| compound | system | functional | remark | result |
|---|---|---|---|---|
| zinc oxide (ZnO) | nearest-neighbor S$_{\mathrm{O}}$–F$_{\mathrm{O}}$ pair, charge +1, atom: F with 4 Zn at 2.16 to 2.17 Å, part of the defect | r2SCAN ΔSCF | such values missed their lab check, which had only other elements | F 1s binding energy minus that of fluorine substituting for oxygen in charge state +1 -0.02 eV; F 1s BE shift due to initial-state effects, relative to the F-on-O defect at q = +1 -0.01 eV; final-state relaxation contribution to the F 1s BE shift (reference: F on the O sublattice at charge +1) -0.01 eV |
| Al/F co-substituted tetragonal Hf$_{0.5}$Zr$_{0.5}$O$_{2}$ of space group P42/nmc, with Al on 12.5% of cation sites and F on 6.25% of anion sites | stress-free, one quasi-random Hf14Zr14Al4O60F4 cell | r2SCAN+rVV10 | the tetragonal cell is distorted, and is tetragonal only on average | mean q$_{B}$(Al) 2.60 e; mean q$_{B}$(Hf) 2.73 e; mean q$_{B}$(Zr) 2.69 e; mean q$_{B}$(O) -1.38 e; mean q$_{B}$(F) -0.86 e |